Compound & Space group & System & Functional & Remark & Result \\
\hline
VMo$_{2}$NbSi$_{4}$ & Pmm2, orthorhombic & - & PBEsol & - & enthalpy of formation -0.3 eV atom⁻¹ \\
Al$_{3}$BN$_{2}$Sb$_{2}$ & Cm, monoclinic & - & HSE06 & without LO-TO splitting & highest Γ-point phonon frequency 814 cm⁻¹ \\
Ga2AlB2N5 & Cm & - & B3LYP & - & volume per atom 9 Å^3/atom \\
AgB & I4/mmm, tetragonal & - & rev-vdW-DF2 & - & volume per atom 14 Å^3/atom \\
Al5P3BiSb & R3m & +1.8% shear strain between [1-100] and [0001] & r2SCAN & - & lowest zone-center optical phonon frequency (negative if imaginary) 35.66 cm⁻¹ \\
Ti$_{2}$ZrScP$_{2}$ & I4mm, tetragonal & - & r2SCAN & - & density of electronic states g(E) within roughly 0.2 eV on either side of the Fermi level 0.685 states/eV per atom; G$_{Hill}$ 87.70 GPa; aggregate Young's modulus Y (VRH) 217.6 GPa; elastic stiffness constant C$_{11}$ 218.0 GPa; elastic stiffness constant C$_{12}$ 117.2 GPa; elastic stiffness constant C$_{13}$ 76.07 GPa \\
TaSi$_{3}$C$_{4}$ & P3m1, trigonal & - & r²SCAN+SOC & doubtful: it includes the strain energy of another functional's geometry & enthalpy of formation -0.2 eV atom⁻¹ \\
Bi2S2Te & C2/m & - & rev-vdW-DF2 & - & volume per atom 29 Å^3/atom \\
In$_{3}$Fe$_{2}$Mn & Cmmm, orthorhombic & - & LDA & - & density of electronic states g(E) within roughly 0.4 eV on either side of the Fermi level 0.859 states/eV per atom; largest atomic spin magnetic moment 3.102 μ_B \\
RhMgF$_{6}$ & R$\bar{3}$, rhombohedral & - & vdW-DF-C09 & - & density of electronic states g(E) within roughly 0.2 eV on either side of the Fermi level 0.819 states/eV per atom; spin polarization near E$_{F}$ -93.39 %; largest atomic spin magnetic moment 0.627 μ_B \\
AgNi$_{3}$Ru$_{2}$ & P4/mmm, tetragonal & - & r2SCAN & - & elastic stiffness constant C$_{33}$ 270.0 GPa; elastic stiffness constant C$_{44}$ 116.5 GPa; ν$_{H}$ 0.307; isotropic aggregate V$_{P}$ 5.669 km s⁻¹; speed of sound (shear waves, polycrystal) 2.994 km s⁻¹; Debye temperature from elastic constants 428.2 K \\
Sc$_{2}$Ba$_{2}$P$_{2}$O & I4/mmm, tetragonal & - & LDA & doubtful: it includes the strain energy of another functional's geometry & enthalpy of formation -1.9 eV atom⁻¹ \\
Al$_{3}$Ru & Pm$\bar{3}$n, cubic & - & r2SCAN & - & density of electronic states g(E) within roughly 0.2 eV on either side of the Fermi level 0.348 states/eV per atom; G$_{Hill}$ 93.70 GPa; aggregate Young's modulus Y (VRH) 234.6 GPa; elastic stiffness constant C$_{11}$ 336.2 GPa; elastic stiffness constant C$_{12}$ 68.41 GPa; elastic stiffness constant C$_{44}$ 73.54 GPa \\
zincblende cadmium(II) selenide & F$\bar{4}$3m, cubic & +2.4% biaxial strain in the (110) plane, other dimensions held & Stillinger-Weber (force field) & - & E$_{strain}$ 12.40 meV per atom; average in-plane normal stress (+ tensile, − compressive) 2.868 GPa \\
low-pressure magnesium boronitride & - & +1% biaxial strain in the (11-20) plane, other dimensions held & vdW-DF2 & - & calculated energy gap 1.5 eV \\
ordered Sr$_{0.5}$Ca$_{0.5}$LaPt$_{4}$ & C2/m, monoclinic & - & HSE06 & - & calculated energy gap 0.0 eV \\
PdCaH$_{6}$ & R$\bar{3}$m, rhombohedral & - & r2SCAN & - & hole eff. mass (directional harmonic avg.) 0.367 m_e \\
ZrS2 & P63mc & - & MGGAC & - & calculated lowest direct band-gap energy E$_{dir}$ 2.249 eV \\
La2Au4ZnCd3 & C222 & - & r2SCAN & - & enthalpy of formation -0.6 eV atom⁻¹ \\
ordered Si$_{0.25}$Ge$_{0.75}$ & R3m, rhombohedral & -3% biaxial strain in the (0001) plane & r2SCAN & - & volume per atom 21 Å^3/atom \\
GaIn$_{2}$TeSe$_{2}$ & P3m1, trigonal & +0.8% uniaxial strain along [11-20] & rVV10 & - & volume per atom 31 Å^3/atom \\
Mo$_{2}$VHf$_{2}$ & R$\bar{3}$m, rhombohedral & +1.2% uniaxial strain along [11-20] & r2SCAN & - & average lateral strain -0.429 % \\
TiTeSe$_{2}$S$_{2}$ & P$\bar{1}$, triclinic & +2.4% biaxial strain in the (100) plane & HSE03 & - & calculated energy gap 0.6 eV \\
CdInGaSe2Te2 & C2 & at 4 GPa & HSEsol & - & calculated lowest direct band-gap energy E$_{dir}$ 1.848 eV \\